Calculated properties

methylated amorphous SiO₂ with 2.8 × 10¹⁴ Si-CH₃/cm² and 1.4 × 10¹⁴ OH/cm² (SiOCH model), reaction [C2H3O2]* + Ta(NMe2)5 → NMe2* + [C2H3O2]Ta(NMe2)4 (Ta(NMe2)5 = pentakis(dimethylamido)tantalum) at a full inhibitor layer of acetic acid (bound by AcOH + OH* → C2H3O2* + H2O; 0.7 per nm²), 1.45 nm² supercell, gas pressure 10 Pa; transition-state theory on rev-vdW-DF2//r2SCAN+rVV10 (remark: not checked against measurements; one patch of a glass that a learned potential made; the slab may have a lower form; with estimated vibrations); decadic logarithm of the rate coefficient in s⁻¹ for reaction out of the adsorbed state at 250 °C -6.5